Formula & Symmetry & Functional & Remark & Result & experiment \\
\hline
Ge2 Mg1 O6 Zn1 & #146 & PBEsol & - & elastic Debye temperature 590.0 K & - \\
Mg2 O6 Si1 Sn1 & #146 & PBEsol+D3(BJ) & - & elastic Debye temperature 700.4 K & - \\
H4 N2 S1 Zn1 & #4 & PBEsol & - & elastic Debye temperature 386.3 K & - \\
Au6 Cd1 Se6 Zr1 & #146 & PBE & - & elastic Debye temperature 114.8 K & - \\
As2 Ga4 P1 Sb1 & #25 & MACE-MPA-0 (machine-learned potential) & - & elastic Debye temperature 294.4 K & - \\
CaCl2-type CaBr2 & Pnnm & PBEsol & - & elastic Debye temperature 181.2 K & - \\
Au2 Mg1 S4 Si1 & #31 & PBE & - & elastic Debye temperature 139.8 K & - \\
Zn2AsI & R3m & vdW-DF-C09 & - & elastic Debye temperature 186.3 K & - \\
H3 K1 Mn1 & #221 & SevenNet-0 (machine-learned potential) & - & elastic Debye temperature 415.8 K & - \\
rock-salt ZnO & Fm-3m & SevenNet-l3i5+D3(BJ) (machine-learned potential) & - & elastic Debye temperature 484.7 K & ZnO (P63mc): Debye temperature = 419 K (298 K, from elastic constants, sound velocities) \\
Al1 In2 P3 & #156 & LDA & - & elastic Debye temperature 350.9 K & - \\
Co & Fm-3m & PBEsol & - & elastic Debye temperature 528.5 K & Debye temperature = 410 K (cubic) \\
Al5 As5 Ga1 P1 & #8 & MACE-MPA-0 (machine-learned potential) & - & elastic Debye temperature 369.1 K & - \\
TmFe2In & Fm-3m & PBEsol & - & elastic Debye temperature 250.0 K & - \\
ordered Ga0.2Al0.8As & #160 & PET-OMat-S (machine-learned potential) & - & elastic Debye temperature 369.1 K & - \\
Al4PAs3 & Pmm2 & GFN1-xTB (tight binding) & - & elastic Debye temperature 352.9 K & - \\
sodium antimonate & #127 & MACE-MPA-0 (machine-learned potential) & - & elastic Debye temperature 608.2 K & - \\
C3 Ge7 & #44 & SevenNet-l3i5 (machine-learned potential) & doubtful: it relaxed to a cell whose proportions differ from the given one's by over 8% & elastic Debye temperature 338.9 K & - \\
Ga1 N2 Y1 & #166 & PBEsol & - & elastic Debye temperature 389.2 K & - \\
Ge1 Hf1 O8 Si2 & #6 & r2SCAN+rVV10 & - & elastic Debye temperature 355.3 K & - \\
Al2 Ir1 Rh1 & #123 & PBEsol & - & elastic Debye temperature 437.5 K & - \\
As2 B7 N2 P3 & #44 & GFN1-xTB (tight binding) & - & elastic Debye temperature 889.5 K & - \\
Bi2 Ru1 & #58 & r2SCAN & - & elastic Debye temperature 264.5 K & - \\
Bi1 Na1 O6 Ru2 & #146 & MACE-MPA-0 (machine-learned potential) & - & elastic Debye temperature 349.9 K & - \\
ordered GaP0.25As0.75 & #38 & SevenNet-0 (machine-learned potential) & - & elastic Debye temperature 284.4 K & - \\
rock-salt beryllium selenide & - & PET-OMat-S (machine-learned potential) & - & elastic Debye temperature 421.5 K & - \\
B6 P1 Sb5 & #156 & LDA & - & elastic Debye temperature 512.5 K; hole mass (harmonic mean over directions) 0.224 m_e & - \\
α-V2O5 & Pmmn & r2SCAN & - & elastic Debye temperature 455.7 K & - \\
ordered Hf0.5Ti0.5N & #123 & PBEsol & - & elastic Debye temperature 636.7 K & - \\
Mo3W5N8 & C2/m & PET-OMat-S (machine-learned potential) & doubtful: the cells may differ in a second way, such as a distortion that only some of them made, so their differences needn't come from the stated change & elastic Debye temperature 622.3 K & - \\
As1 Ga4 P2 Sb1 & #8 & PET-OMAD-S (machine-learned potential) & - & elastic Debye temperature 324.5 K & - \\
InAl2AsP2 & Cm & PET-MAD-S 1.6 (machine-learned potential) & - & elastic Debye temperature 375.8 K & - \\